| Formula | System | Method | Remark | Reaction energy before product desorption, relative to the separated reactants [eV] | Reaction energy from the separated reactants to the separated products [eV] | Product desorption energy [eV] |
|---|---|---|---|---|---|---|
| amorphous SiO2 with 4.1 OH per nm² | reaction O-H* + SiPh(OMe)3 → O-SiPh(OMe)2* + MeOH (SiPh(OMe)3 = trimethoxy(phenyl)silane), 1.45 nm² cell | ωB97M-V//r2SCAN+rVV10 | not checked against measurements; one patch of a glass that a learned potential made; the slab has a lower form | -1.53 | -1.04 | 0.49 |